r2SCAN gives AlB<sub>4</sub>N<sub>5</sub> [I-4m2] (biaxial ε<sub>∥</sub> = -0.75%, (001) plane) a lattice constant a of 2.625 Å, a lattice constant c of 19.22 Å, a density of 3.519 g/cm³, a mean distance to the nearest neighbour of 1.606 Å, a shortest distance from Al to its first shell of neighbours of 1.806 Å and a longest distance from Al to its first shell of neighbours of 1.806 Å.
r2SCAN predicts that MgFePt2 [P4/mmm] (+1% biaxial strain in the (001) plane) has a lattice constant a of 2.881 Å, a lattice constant c of 7.164 Å, a density of 13.13 g/cm³, a mean distance to the nearest neighbour of 2.685 Å, a shortest distance from Mg to its first shell of neighbours of 2.771 Å and a longest distance from Mg to its first shell of neighbours of 2.881 Å.